Simulation summary

crystal, system, theory, minimum energy thermochemically required for the reaction at 0 K [eV]
gas-phase dissociative ionization e⁻ + iPrCpH → C7H9⁺ (SMILES C[CH]C1=CC=CC1) + CH3 + 2 e⁻, parent molecule: 1-isopropylcyclopentadiene, PBE0-D3(BJ)//ωB97X-D3(BJ), 9.28